(001) cleavage through a layer of substitutional In on Si sites in molybdenum disilicide (I4/mmm) (C11b structure, In sheet of 2.44 nm⁻² or 1 per 4 primitive surface cells, uncharged cell, fracture plane between atomic layers spaced 1.33 Å, Si outermost on each face) was studied in DFT-r2SCAN (remark: not checked against measurements), where its change in the rigid work of separation per In atom (from the pure crystal's) equals -1.65 eV, its peak traction (in rigid separation) equals 29.9 GPa and its relative change in the peak traction (from the pure crystal's) equals -15.4 %. Within DFT-r2SCAN, (111) cleavage through a layer of substitutional In on Cu sites in copper (Fm$\bar{3}$m) (indium sheet concentration 18.09/nm², equivalent to 1 in each primitive planar cell, neutral supercell, split at an interlayer distance of 2.06 Å) (remark: not checked against measurements) is found to have a change in the rigid work of separation per In atom (from the pure crystal's) of -0.68 eV, a peak traction (in rigid separation) of 7.33 GPa and a relative change in the peak traction (from the pure crystal's) of -67.0 %.